First-principles data

Crystal, Case, Method, Remark, Result
rearranged form of amorphous InGaZnO4 with OH, "recoil ejection of Zn from the surface, kick along the outward normal to the Zn atom, which has 4 Zn-O bonds to the surface and lies 1.66 Å below the highest atom, 1.16 nm² cell at 0 K, one trajectory after a recoil of 14.99 eV, the departing fragment being the kicked atoms with any ligands that hung on them, less any that have broken away", r2SCAN molecular dynamics, a learned potential made the glass, departing fragment's kinetic energy normal to the surface at 70.69 fs 3.00 eV; departing fragment's kinetic energy normal to the surface at 90.19 fs 2.10 eV; departing fragment's kinetic energy normal to the surface at 111.19 fs 1.26 eV; departing fragment's kinetic energy normal to the surface at 154.89 fs 0.30 eV
OH-covered a-HfO₂ (6.7 per nm²), "recoil ejection of Hf from the surface, kick along the outward normal to the Hf atom, which has 7 Hf-O bonds to the surface and lies 4.27 Å below the highest atom, 1.19 nm² cell at 0 K, one trajectory after a recoil of 27.55 eV, the departing fragment being the kicked atoms with any ligands that hung on them, less any that have broken away", r2SCAN molecular dynamics, a learned potential made the glass, departing fragment's kinetic energy normal to the surface at 79.3 fs 9.62 eV; departing fragment's kinetic energy normal to the surface at 97.3 fs 5.08 eV; departing fragment's kinetic energy normal to the surface at 119.8 fs 3.81 eV; departing fragment's kinetic energy normal to the surface at 145.3 fs 3.29 eV; departing fragment's kinetic energy normal to the surface at 172.3 fs 3.69 eV; departing fragment's kinetic energy normal to the surface at 196.3 fs 3.78 eV